AlGa7As8 (F-43m), S(As), ordered-alloy host, Wyckoff position 16e, coordinated by 1 Al and 3 Ga (mean bond length 2.45 Å) by r²SCAN → sulfur Bader net charge at a total defect charge of +1 -1.15 e